Task: estimate the DFT (LDA) result for In2GaAl2N5 (space group Cm).
Answer: ΔH_f -0.91 eV/atom